Simulation summary

With revPBE+D3(BJ), we obtain for AlGa$_{4}$P$_{5}$ (Imm2) (-3.6% biaxial strain parallel to (001)) a theoretical lowest direct bandgap of 1.839 eV.

With PBE, we obtain for VTi$_{2}$ZrC$_{4}$ (Pmmm) (-1.2% biaxial strain parallel to (001)) a lattice parameter a of 3.061 Å, a lattice parameter b of 4.358 Å, a lattice constant c of 6.255 Å, a crystal density of 5.690 g/cm³, an average nearest-neighbor distance ⟨d$_{NN}$⟩ of 2.140 Å and a shortest Ti nearest-neighbour distance of 2.152 Å.

Calculations on Li4Fe4As3Bi (P4mm) (-2.4% uniaxial strain along [001], other dimensions held) with PBEsol yield a net magnetization of 0.11 μB per atom.

Calculations on Pt$_{2}$CsSe$_{3}$ (R$\bar{3}$m) with LDA yield a theoretical lowest direct bandgap of 0.959 eV.